First-principles data

Task: estimate the SCAN result for Al4NP2As in R3m (at 6 GPa).
Answer: calculated smallest valence-to-conduction band gap at the same k-point 0.286 eV

Task: estimate the LDA result for Ag2HfI6 in R-3 (on the lattice of Na2HfI6).
Answer: calculated smallest valence-to-conduction band gap at the same k-point 1.319 eV

Q: What does HSE give for Hf2TiS6 in C2/m?
A: The calculated smallest valence-to-conduction band gap at the same k-point is 1.365 eV.

Task: estimate the M05 result for AuRhO2 in R-3m, No. 166.
Answer: calculated smallest valence-to-conduction band gap at the same k-point 3.648 eV

Task: estimate the PBE0 result for Ga3AlAsP3 in Pmm2, No. 25.
Answer: calculated smallest valence-to-conduction band gap at the same k-point 2.869 eV

Q: What does revPBE0 give for fluorite-type BaBr2 in Fm-3m, No. 225?
A: The calculated smallest valence-to-conduction band gap at the same k-point is 6.762 eV.

Task: estimate the evGW0@r2SCAN result for InAlBAs3 in Cm, No. 8.
Answer: calculated smallest valence-to-conduction band gap at the same k-point 1.307 eV

Q: What does HSE03 give for HfTi2GeO8 in Cmmm, No. 65?
A: The calculated smallest valence-to-conduction band gap at the same k-point is 3.221 eV.

Q: What does DD-r2SCANH give for CsBrF2 in Pnnm, No. 58?
A: The calculated smallest valence-to-conduction band gap at the same k-point is 8.046 eV.

Q: What does HSE give for MgHgS2 in R-3m, No. 166 ((0001) biaxial strain, ε = +1%)?
A: The calculated smallest valence-to-conduction band gap at the same k-point is 3.126 eV.

Task: estimate the GGA-PBEsol result for MgSn2O5 in Cmcm, No. 63.
Answer: calculated smallest valence-to-conduction band gap at the same k-point 2.078 eV

Q: What does HISS+SOC give for WMo2S2Se4 in Cm (+2.4% uniaxial strain along [010])?
A: The calculated smallest valence-to-conduction band gap at the same k-point is 1.665 eV.